DFT results

| crystal | case | functional | remark | shortest donor-H-to-acceptor distance in O-H···O hydrogen bonds from the surface [Å] | largest change in Mo-C bond length on adsorption [Å] | largest change in C-O bond length on adsorption [Å] |
|---|---|---|---|---|---|---|
| Mo(CO)₆ on amorphous SiO₂ with 4.1 OH/nm² | adsorbed as the whole molecule, 0.69 per square nanometre | r²SCAN+rVV10 | one small patch, and a learned potential made the glass; the surface is metastable, as it has a lower form | 1.90 | -0.056 | 0.020 |